Calculated properties

## amorphous In-Ga-Zn oxide (In:Ga:Zn = 1:3:6), Zn atom (bonded to 4 O; 2.98 Å from the defect) at an O vacancy (charge +2; the missing O was bonded to 1 In and 2 Zn; nearest metals In at 2.1 Å, Zn at 2.3 Å, Zn at 3.0 Å, Ga at 3.3 Å and Zn at 3.4 Å)
HSE06 on r2SCAN geometries results
remark: such values missed their lab check; a learned potential made the glass
QCC C_Q for Zn-67: 16.2 MHz

## Ru2Zr (No. 194), r2SCAN lattice parameters and atomic positions
r2SCAN+SOC results
Fermi velocity averaged over the Fermi surface: 2.30 ×10⁵ m/s

## anatase TiO2 with 2 Ga for Ti and 2 interstitial H in 8 formula units, lowest arrangement found, stress-free, space group P21, the ideal anatase cell's axes a ≤ b
PBEsol on r2SCAN+rVV10 geometries results
remark: not checked against measurements
mean Z*_aa(O): -2.96 e
average Born dynamical charge of O along b: -2.96 e
avg. O Born effective charge (BEC, cc component): -2.37 e
mean Z*_aa(H): 0.86 e
average Born dynamical charge of H along b: 0.86 e
avg. H Born effective charge (BEC, cc component): 0.39 e

## the gas-phase dissociative ionization e⁻ + Rh(hfac)(C2H4) → Rh(hfac) + C2H4⁺ + 2 e⁻, hfac: hexafluoroacetylacetonato
PBE0-D3(BJ)//ωB97X-D3(BJ) results
remark: not checked against measurements; a ground state's spin is unsure
thermodynamic energy threshold E_thr at 0 K: 12.06 eV

## clean Ru(0001), C atom (in C12H13Ru; bonded to 2 C and Ru, and to Ru of the surface) of reacted (benzene)(1,3-cyclohexadiene)ruthenium (split into C12H13Ru (on Ru) and H (on Ru)), coverage 0.99 × 10¹⁴ cm⁻²
PBEsol ΔSCF on r2SCAN+rVV10 geometries results
remark: its lab check passed, but had no case like this; other products may be lower
C 1s BE (vs. E_F, one-point calibration to experiment): 284.26 eV

## gaseous In(NMe2)2
PBE0-D3(BJ) results
In-N bond length (central atom to ligand): 2.110 Å
IAO atomic charge at the In centre: 0.55 e
Q_Bader of the central In: 0.89 e

## aqueous [Co(C3H6NO2)(H2O)4]⁺, octahedral, quartet, ligand bound by 1 amine N and 1 carboxyl O; ligand, in any protonation state: L-alaninate
B3LYP-D4/C-PCM with 12 explicit outer waters results
average distance from cobalt to the coordinated carboxyl oxygen: 2.087 Å
avg. d(Co–N_amine): 2.122 Å
average Co–OH₂ bond length: 2.165 Å
number of solute–H···OH₂ hydrogen bonds to the outer waters: 9
number of hydrogen bonds donated to the solute by outer-shell water molecules: 5

## free-standing Hf0.5Zr0.5O2 slab (parent phase: polar orthorhombic Pca21, orientation: (010), cation layers: 2), 2 H2O adsorbed for every 27 Å² of each face, alternately stacked Hf and Zr planes, polar direction parallel to c
one-shot HSE06 on r2SCAN+rVV10 orbitals and geometries results
remark: this method missed its lab check; sensitive to the arrangement of H; the k-mesh can miss a band edge
depth of the bulk valence band maximum below the average of the two surface vacuum levels: 7.76 eV

## cubic Y2O3 (Ia-3), Ru on Y's site, on the 8a site with 6 O neighbours at a mean 2.28 Å
HSE06 hybrid DFT results
remark: less sure for a partly filled d or f shell; a charge may not be stable; the carriers may be the host's own; the host's gap may be too narrow
(3−/4−) thermodynamic transition level above the valence band edge: 5.60 eV
(3−/4−) thermodynamic transition level below the conduction band edge: 0.05 eV

## perovskite SrHfO3 with 1 Y and 1 Nb both substituting for Hf per 8 formula units, stress-free P-1 structure, most stable ordering found, pseudocubic frame with a ≤ b ≤ c
DFT-LDA results
remark: the same calculation in PBEsol on the r2SCAN+rVV10 structure missed its lab check
optical dielectric constant ε_opt (E ∥ a): 4.53
electronic dielectric constant ε_∞ along b: 4.57
high-frequency dielectric constant along c: 4.53

## Rh (No. 225), Ge_Rh at the (111) intrinsic stacking fault
r2SCAN meta-GGA results
Q_Bader(Ge), site nearest the fault plane: 0.46 e
nearest-neighbour distance of Ge at the site closest to the fault plane: 2.677 Å
Bader charge of Ge far from the fault: 0.46 e
shortest bond length of Ge in the bulk-like region away from the fault: 2.68 Å
V_rel (far from the fault): 0.3 Å³

## a-In-Zn-O (cation ratio In:Zn = 1:5), O atom (bonded to 4 Zn at 1.93 to 2.04 Å), pristine, quenched model 1
HSE06 on r2SCAN geometries results
remark: such values missed their lab check; a learned potential made the glass
C_Q(¹⁷O): 3.08 MHz

## Te-doped Si (Fd-3m, 7.7×10²⁰ cm⁻³, 1.56 at.% substitutional Te), neutral dopants arranged periodically, fixed undoped r2SCAN cell, without spin-orbit interaction
LAK on r2SCAN geometries results
remark: not checked against measurements
number of free electrons per dopant atom: 2

## wurtzite GaN doped with 25% Er on the cation sites, fully relaxed, single Ga36Er12N48 SQS, single domain
GGA-PBEsol results
remark: not checked against measurements
piezoelectric coefficient e33: 1.56 C/m2
piezoelectric coefficient e31: -0.58 C/m2
piezoelectric coefficient e15: -0.30 C/m2
clamped-film piezoelectric coefficient e31,f: -1.32 C/m2

## the aqueous cleavage of the Zn-O bond of Zn(OH)(H2O)2-OGa(OH)2(H2O) (a cluster model of an oxide of In, Ga, Zn or Sn, such as IGZO or ITO) by OH⁻, 3 further explicit waters, etchant at 1 mol/L, hydrolysis
ωB97M-V/SMD//B3LYP-D4 results
remark: this method missed its lab check; includes the metal's uptake of water; the metal may hold too few waters; forms with a further bridge, which can be much lower, were left out
Gibbs free energy of association of the separated reactants into the reactant complex at 25 °C: -30.4 kJ mol⁻¹
Gibbs free energy of activation for Zn–O bond cleavage at 25 °C relative to the separated reactants: -2.7 kJ mol⁻¹
product-complex free energy at 25 °C, referenced to the free reactants: -19.9 kJ mol⁻¹

## diamond (C), vacancy complexed with interstitial hydrogen, charge -2, spin 1/2, about Cs symmetry, nucleus: C with 1 H at 1.10 Å and 3 C at 1.51 to 1.52 Å, 2.71 Å from the atom with the most spin
HSE06 hybrid DFT results
¹³C hyperfine A-tensor eigenvalue closest to zero: -7.26 MHz
principal ¹³C hyperfine coupling constant of intermediate magnitude: -8.15 MHz
largest-magnitude principal value of the ¹³C hyperfine tensor: -9.55 MHz
core-polarization correction to the ¹³C Fermi-contact hyperfine coupling: 0.19 MHz

## surface decomposition of SiF2I2* to SiFI2* + F* on the Si termination of tetragonal-phase MoSi2(112)
RPBE//rev-vdW-DF2 results
remark: not checked against measurements
ΔE_r (each adsorbed species calculated separately): -1.12 eV

## Sn(NMe2)4 adsorbed on bare Cu(111), molecular adsorption, coverage 0.67 nm⁻²
rev-vdW-DF2 results
remark: the same calculation in r2SCAN+rVV10 missed its lab check; partly dissociated, with a bond stretched by over 18%; at best metastable, as a reacted form is lower in r2SCAN+rVV10
adsorption energy (negative if bound): -1.99 eV

## SiF3N(CH3)2 on Ni-terminated delta-Ni2Si(100) (axes b < a < c)
r2SCAN+rVV10//rev-vdW-DF2 results
remark: the same calculation in rev-vdW-DF2 missed its lab check
adsorption energy E_ads (negative = bound): -1.36 eV
formation energy relative to CH4(g), NH3(g), SiH4(g), HF(g) and H2(g): -4.01 eV

## a-InGaZnO4 model prepared by cooling at 270 K/ps, O atom (neighbours Ga at 1.86 Å (which has 4 O), In at 2.16 Å (5 O), Zn at 2.18 Å (4 O), In at 2.18 Å (4 O); 2.62 Å from the defect) at an O vacancy holding one H (charge +1; as H on metal; the missing O was bonded to 2 In and 1 Zn; nearest metals Zn at 1.9 Å, In at 2.1 Å, In at 2.3 Å, Ga at 3.2 Å and Ga at 3.3 Å)
r2SCAN meta-GGA results
remark: such values missed their lab check; a learned potential made the glass
C_Q(¹⁷O): 2.94 MHz
electric field gradient asymmetry parameter: 0.51

## hydrogenated amorphous silicon nitride (SiN:H) with 20% H (modelled as Si44N62H26), reaction Si-N + H2S → Si-SH + H-N of one molecule with one Si-N bond, at one 1.79 Å bond picked for a low transition state, with the attacked Si bonded to 1 H and 3 N, and the leaving N to 1 H and 2 Si at angles of 119° and 126° to the bond
r2SCAN on r2SCAN+rVV10 geometries results
remark: the same calculation in r2SCAN+rVV10 missed its lab check on reaction energies; the glass is a bond-switching model; includes a lasting rearrangement of the glass
energy of reaction from the separated gas molecule and glass, negative when energetically favored: -0.08 eV

## layered hexagonal GaN doped with 16.7 cat% La, held flat, +2% biaxial strain relative to the wurtzite phase's (0001) plane, one Ga40La8N48 SQS cell
GGA-PBEsol results
remark: not checked against measurements
relative energy with respect to the wurtzite film: 367.0 meV per formula unit

## amorphous SiO2 with 4.1 OH per nm², reaction O-[C4H12NSi]* + HfCp(NMe2)3 → O-Hf(C5H5)(NMe2)2* + [C4H12NSi]NMe2 (HfCp(NMe2)3 = (cyclopentadienyl)tris(dimethylamido)hafnium) at a full inhibitor layer of bis(dimethylamino)dimethylsilane (bound by SiMe2(NMe2)2 + H* → SiC4H12N* + C2H7N; 2.1 per nm²), 1.45 nm² cell, gas at 10 Pa
transition-state theory on rev-vdW-DF2//r2SCAN+rVV10 results
remark: not checked against measurements; an unconfirmed saddle; one patch of a glass that a learned potential made; the slab has a lower form; with estimated vibrations
log10 of net reaction events per site per second at 150 °C, disregarding competing reactions: -28.1
log10 of net reaction events per site per second at 250 °C, disregarding competing reactions: -23.8
log10 of net reaction events per site per second at 350 °C, disregarding competing reactions: -20.8

## Pb2ZrTiO6 (R3m), P on Ti's site
r2SCAN meta-GGA results
net atomic charge of P from Bader analysis, defect charge state +1: 3.64 e
net atomic charge of P from Bader analysis, defect charge state -1: 2.67 e

## amorphous HfO2 with 6.7×10¹⁴ OH/cm², benzaldehyde adsorbed, A = 1.19 nm², P = 10 Pa
transition-state theory on optB88-vdW//r2SCAN+rVV10 results
remark: not checked against measurements; one patch of a glass that a learned potential made
common logarithm of the fraction of sites occupied by the intact molecule at equilibrium at 250 °C, disregarding reactions: -1.4

## Si0.5Ge0.5(100)-(2×1) at 1 ML H coverage (one H on each dimer atom), band of the Si-H stretch of SiH bonded to two Ge and Si (one mode per cell) at the reacting site before the step Si-H* + MoO2Cl2 → Si-MoO2Cl* + HCl, 1.2 nm² surface cell
rev-vdW-DF2 results
remark: one random arrangement of the alloy
mean bond distance of the stretching bonds: 1.506 Å

## clean W(110), band of the in-plane vibration of H bonded to three W (mixed with the up-and-down vibration of H bonded to three W; the higher in wavenumber of 2 such; 2 modes per cell) at the reacting site after the step H2 → H* + H* (H2 dissociates at a bond to H), 1.1 nm² surface cell
rev-vdW-DF2 results
remark: such values missed their lab check in r2SCAN+rVV10; the product may have lower forms
intensity-weighted mean harmonic frequency: 809 cm-1

## the gas-phase dissociative ionization e⁻ + Hf(vinyl)Cl3 → HfCl3 + C2H3⁺ + 2 e⁻
r2SCAN-D4//ωB97X-D3(BJ) results
remark: not checked against measurements
thermodynamic energy threshold E_thr at 0 K: 12.29 eV

## clean Mo(110), MoCl5 adsorbed on a full inhibitor layer of tris(dimethylamino)(methyl)silane (bound by SiMe(NMe2)3 → SiC5H15N2* + C2H6N*; 1.3 per nm²), less one molecule per cell,, surface cell area 1.54 nm²
optB88-vdW//r2SCAN+rVV10 results
remark: not checked against measurements; its electronic state is in doubt
adsorption energy for molecular (undissociated) adsorption, negative if favorable: -6.67 eV

## monoclinic P21/c ZrO2 with 6.25% cation-site Y doping and 1.56% of O sites vacant for charge compensation, in-plane cell vectors of the polar phase's (001) plane scaled by -3% biaxial strain, own orientation of lowest energy, one special quasi-random Zr30Y2O63 cell
HSE06 on r2SCAN+rVV10 geometries results
remark: not checked against measurements
ΔE relative to the polar Pca2_1 film: -36.9 meV per formula unit

## the gas-phase dissociation HMe-amd → CH3NHCNCH3 + CH3, parent molecule: N,N'-dimethylacetamidine
r2SCAN-D4//ωB97X-D3(BJ) results
remark: not checked against measurements
bond strength (BDE, 0 K): 3.47 eV

## a-La2O3-coated a-SiO2, mean line of the regular O atoms inside the amorphous La2O3 in a stack
r2SCAN ΔSCF on HSE06 geometries results
remark: one small model of the interface
O 1s photoelectron binding energy E_b (from the a-La2O3 valence-band top, scale anchored to one experimental line): 527.31 eV